Computed values

| compound | symmetry | case | functional | remark | result |
|---|---|---|---|---|---|
| orthorhombic LaPdSn2 | Cmcm | (100)-oriented surface, 9.0 Å film | HSE06 hybrid DFT | - | DOS near EF (about ±0.2 eV) 0.399 states/eV per atom |
| tetragonal UNI | P4/nmm | - | rVV10+SOC | doubtful | calculated bandgap 0.00 eV |
| Co3Cu5 | R-3m | (11-20) surface, 4.9 Å film | r2SCAN meta-GGA | - | surface energy σ 2.10 J m-2 |
| orthorhombic TiV2Mn | Immm | (100)-oriented surface, 8.8 Å film | BEEF-vdW | - | work function φ 3.77 eV |
| tetragonal TiCuAl | I4mm | - | HSE06 hybrid DFT | - | DOS near EF (about ±0.4 eV) 0.477 states/eV per atom |
| rhombohedral BaPt2CuGa4 | R-3m | - | r2SCAN meta-GGA | - | V/N 19.3 Å³/atom |
| trigonal Ga6P3AsSb2 | P3m1 | neutral vacant Ga site (site 4 of 6), 36-atom cell | PBEsol+D3(BJ) | doubtful: the moment doesn't fit the electron count, so bands are partly filled on this k-mesh | calculated gap between the highest occupied and lowest unoccupied levels 0.000 eV |
| trigonal ZrSn3S6Se2 | P3m1 | As-for-S substitution (site 4 of 6), 1 in 18 | MACE-MPA-0+D3(BJ) (machine-learned potential) | - | energy of substitution 1.60 eV |